Compound  Case  Functional  Remark  Result
aluminum nitride  complex formed by calcium substituting for aluminum and zirconium substituting for aluminum (CaAl–ZrAl), charge -1, spin 1/2, about Cs symmetry, nucleus: N with 2 Al at 1.81 Å, 1 Zr at 2.09 Å and 1 Ca at 2.21 Å, 2.09 Å from the atom with the most spin  r2SCAN on HSE06 geometries  -  ¹⁴N nuclear quadrupole coupling constant -1.05 MHz; spin density integrated over the atom's Voronoi cell 0.049 electrons
the gas-phase dissociative electron attachment e⁻ + CoCp(py) → Co(py)⁻ + Cp  py: pyridine  B2GP-PLYP-D3(BJ)//ωB97X-D3(BJ)  not checked against measurements; the double hybrid and the other functionals disagree; a ground state's spin is unsure  thermochemical threshold at 0 K 3.56 eV
Cu diffusion along the Σ13 (510)[001] symmetric tilt grain boundary in fcc Al  -  r2SCAN  this method missed its lab check  E_segr vs the solute in its ground-state site in bulk Al (<0 = bound) -0.60 eV
a Ga dangling bond (backed by three N) with added NH2 near the interface of Al2O3 on Al0.25Ga0.75N(0001)  0.8 Å into the Al0.25Ga0.75N from interface 1, the Ga face, (0001), of Al0.25Ga0.75N against Al2O3  HISS  one site in one model; the site was built around H, so may be tight; a lower structure may be missing; its depth differs with its charge; not checked against measurements  energy released on binding a free NH2 radical (positive if bound), charge +1 throughout 0.87 eV